Calculated properties

Q: What does r²SCAN-D4//ωB97X-D3(BJ) give for dissociative electron attachment to gas-phase WClBr₂ yielding Cl⁻ and WBr₂ (remark: not checked against measurements)?
A: The thermochemical threshold energy at 0 K is 0.93 eV.

Q: What does CCSD(T)//ωB97X-D3(BJ) give for the gas-phase dissociative ionization e⁻ + B(NMe3) → B⁺ + NMe3 + 2 e⁻ (remark: not checked against measurements)?
A: The thermochemical threshold energy at 0 K is 9.14 eV.

Task: estimate the r²SCAN + T-matrix and Boltzmann transport result for Cr_Ga in monoclinic Ga₂O₃ (octahedral Ga site, neutral, 3 unpaired electrons, 1e20 defects/cm³) (remark: this method missed its lab check; leaves out scattering by the defect's spin or reorientation).
Answer: mean phonon-defect scattering rate (1.5 THz) 0.16 ns⁻¹, mean phonon-defect scattering rate (2 THz) 0.61 ns⁻¹, mean phonon-defect scattering rate (3 THz) 2.6 ns⁻¹, mean phonon-defect scattering rate (4 THz) 15 ns⁻¹ and mean phonon-defect scattering rate (6 THz) 33 ns⁻¹

Q: What does LDA + Landauer transport give for the (202̄3)[12̄10] STGB in hcp Ti (remark: the same calculation in r2SCAN missed its lab check; its magnetic state is unsure)?
A: The specific resistance is 1.72 fΩ m², the mean electron reflection probability is 53.3 % and the Landauer conductance per area is 0.3096 ×10¹⁵ S/m².

Q: What does DFT (r2SCAN) give for a free-standing 0.89 nm thick (100) film of Cu in Fm-3m (5 atomic layers) (remark: not checked against measurements)?
A: The excess energy over the bulk crystal (0 K) is 0.272 eV/atom and the excess energy per nominal surface area (0 K) is 1.70 J/m².

Q: What does r²SCAN + harmonic transition-state theory give for Hᵢ migration in WN in #221 (no tunneling, under 1 bar of H2, as if the solution stayed dilute and no compound formed) (remark: not checked against measurements)?
A: The log10 of the permeability in atoms/(m s) (100 °C) is -6.2, the log10 of the permeability in atoms/(m s) (400 °C) is 5.3 and the log10 of the permeability in atoms/(m s) (800 °C) is 10.7.

Task: estimate the rev-vdW-DF2 result for Al/Rh-terminated RhAl(110) bearing a Me-amd adlayer (1.01 nm² cell, Me-amd: N,N'-dimethylacetamidinate) (remark: not checked against measurements).
Answer: mean formation energy per adsorbate (1.0 per nm², against CH4(g), NH3(g) and H2(g)) 3.16 eV, mean formation energy per adsorbate (2.0 per nm², against CH4(g), NH3(g) and H2(g)) 3.20 eV, mean formation energy per adsorbate (3.0 per nm², against CH4(g), NH3(g) and H2(g)) 3.29 eV and mean formation energy per adsorbate (4.0 per nm², against CH4(g), NH3(g) and H2(g)) 3.51 eV

Task: estimate the LAK on r²SCAN geometries result for an O atom (bonded to 2 In and 1 Ga; 3.11 Å from the defect) at an O vacancy (charge +2; the missing O was bonded to 2 In and 1 Zn; nearest metals Zn at 2.0 Å, In at 2.0 Å, In at 2.6 Å, Ga at 3.1 Å and Ga at 3.2 Å) in amorphous InGaZnO₄ cooled from the melt at 270 K/ps (remark: such values missed their lab check; a learned potential made the glass).
Answer: quadrupole coupling C_Q of ¹⁷O 4.67 MHz

Task: estimate the r²SCAN-D4//ωB97X-D3(BJ) result for the gas-phase dissociative ionization e⁻ + tBuCl → tBu + Cl⁺ + 2 e⁻ (parent molecule: tert-butyl chloride).
Answer: thermochemical threshold energy at 0 K 16.40 eV

Q: What does PBEsol on rescaled r²SCAN geometries give for a free-standing 0.78 nm diameter [110] nanowire of NbP in I41md (14 atoms per repeat, as Nb7P7, 300 K, current along the wire) (remark: not checked against measurements)?
A: The ballistic conductance is 3.46 G₀, the ballistic conductance per cross-sectional area is 0.574 ×10¹⁵ S/m², the ratio to the bulk's ballistic conductance per area is 7.98, the ratio to the bulk's conductivity (at the same constant relaxation time) is 5.92 and the share of the ballistic conductance in the majority spin channel is 35 %.

Task: estimate the r²SCAN+rVV10 result for wurtzite GaN with Sc on 25% of the cation sites ((0001) film at -2% biaxial strain, one quasi-random Ga36Sc12N48 cell, single domain) (remark: not checked against measurements).
Answer: piezoelectric constant e33 0.98 C/m², piezoelectric constant e31 -0.64 C/m², piezoelectric constant e15 -0.40 C/m² and piezoelectric constant e31,f of a clamped film -1.04 C/m²

Task: estimate the PBEsol on HSE06 geometries result for Fe_Al in alpha-Al₂O₃ (charge +2, spin 3/2, about C3 symmetry, nucleus: Al with 6 O at 1.82 to 2.03 Å, 2.84 Å from the atom with the most spin, mean of 3 alike).
Answer: quadrupole coupling eQVzz/h of ²⁷Al -2.67 MHz and net spin on the atom (in its Voronoi cell) 0.004 electrons

Task: estimate the DFT (r2SCAN) result for O interstitial in an amorphous In-Ga mixed oxide (In:Ga = 3:1 by moles of metal) (charge -1, with O bonded to Ga at 1.87 Å, In at 2.25 Å, In at 2.54 Å) (remark: a learned potential made the glass).
Answer: Bader charge of that O -0.99 e

Q: What does hybrid DFT (HSE06) give for an N dangling bond (back-bonded to two Si atoms) with added H near the Si₄O₅N₂/Si(001) interface (4.5 Å into the amorphous Si4O5N2 from interface 2) (remark: one site in one model; a lower structure may be missing; not checked against measurements)?
A: The binding energy (positive if bound) relative to a free H atom (charge 0 before and after) is 5.03 eV, the binding energy (positive if bound) relative to a free H atom (Fermi level at the VBM of Si) is 4.68 eV, the binding energy (positive if bound) relative to a free H atom (Fermi level at mid-gap of Si) is 4.12 eV and the binding energy (positive if bound) relative to a free H atom (Fermi level at the CBM of Si) is 3.56 eV.

Task: estimate the rev-vdW-DF2 on r²SCAN+rVV10 geometries result for the reaction Si-CH3 + NH3 → Si-NH2 + CH4 of one molecule with one Si-CH3 bond in amorphous organosilicate dielectric (SiCOH) averaging 0.67 methyl groups per silicon atom (simulated as Si₂₇C₁₈O₄₅H₅₄) (at one 1.84 Å bond picked as typical, with the attacked Si bonded to 3 O and 1 C, and the leaving C to 3 H and 1 Si at angles of 109°, 111° and 113° to the bond) (remark: barely checked against measurements; the glass is a bond-switching model; probably about 0.2 eV too low, to judge by coupled cluster on molecules).
Answer: transition-state energy (relative to the free gas and the empty glass) 2.23 eV and activation barrier (from the molecule's lowest state beside the bond) 2.50 eV

Q: What does r²SCAN+rVV10//rev-vdW-DF2 give for adsorbed CH₃CH on the Si-terminated (011) facet of PtSi (axes chosen so that b < a < c) (remark: the same calculation in rev-vdW-DF2 missed its lab check)?
A: The formation energy (against CH4(g) and H2(g)) is 1.53 eV.

Task: estimate the r²SCAN+rVV10 on rev-vdW-DF2 geometries result for an ordered monolayer of the thiol C11H25NS (R-SH → RS* + H*, R = 11-aminoundecyl, H* on a surface anion) on bare m-HfO₂(1̄11) surface (2.29 molecules per nm², 1 per cell) (remark: this kind of calculation missed its lab check; such changes were mostly too negative).
Answer: change in work function on coating (the step in the vacuum level, with no band bending) -1.49 eV

Q: What does r²SCAN+rVV10 give for tetragonal (P42/nmc) HfO2 with Y on 6.25% of the cation sites and Nb on 6.25% of the cation sites (clamped to the polar phase's (001) plane at -2% biaxial strain, in its own lowest orientation, one quasi-random Hf28Y2Nb2O64 cell) (remark: not checked against measurements; the tetragonal cell is distorted, and is tetragonal only on average)?
A: The shortest edge of the pseudocubic cell is 4.930 Å, the middle edge of the pseudocubic cell is 5.135 Å and the longest edge of the pseudocubic cell is 5.254 Å.

Q: What does DFT (r2SCAN) give for a Zn atom (bonded to 4 O; 3.97 Å from the defect) at an O vacancy (charge 0; the missing O was bonded to 2 Ga and 1 Zn; nearest metals Ga at 1.5 Å, Ga at 1.6 Å, Zn at 2.0 Å, Zn at 2.7 Å and Zn at 3.6 Å) in a-Ga-Zn-O (cation ratio Ga:Zn = 1:2) (remark: such values missed their lab check; a learned potential made the glass)?
A: The quadrupole coupling C_Q of ⁶⁷Zn is 23.3 MHz and the field-gradient asymmetry η is 0.75.

Task: estimate the HSE06 (relaxed in HSE06) result for the F_O defect in a-In-Ga-O (In/Ga = 1/2) (at an O site originally bonded to Ga at 1.79 Å, Ga at 1.83 Å) (remark: a learned potential made the glass; not checked against measurements; one site in one model).
Answer: transition level below conduction band (+1/-1) 0.05 eV

Q: What does PW6B95-D3(BJ)//ωB97X-D3(BJ) (ωB97X-V for some structures) give for the gas-phase oxidative addition Ru(C6H6) + Si2H6 → Ru(C6H6)(SiH3)2 (remark: the same calculation in ωB97M-V missed its lab check on transition metals' reaction enthalpies; a species has a lower, rearranged form; the bond is only partly broken in the product; a species is a high-lying triplet, not what would really form)?
A: The reaction enthalpy at 298 K is -152.3 kJ/mol.

Q: What does ωB97M-V//ωB97X-D3(BJ) give for gas-phase bond cleavage in InHFCl⁻ yielding InFCl + H⁻ (remark: not checked against measurements)?
A: The dissociation energy at 0 K is 3.76 eV.

Q: What does RPBE give for the Σ17(410)[001] STGB in fcc Ir (remark: the same calculation in r2SCAN missed its lab check)?
A: The grain boundary energy is 1.826 J/m².

Q: What does optB88-vdW//rev-vdW-DF2 give for the reaction Al(C2H5)I2* → AlI2* + C2H5* on Al-terminated Al3Ta(110) (remark: this method puts whole depositions too far uphill)?
A: The reaction energy (each species adsorbed separately) is 0.44 eV.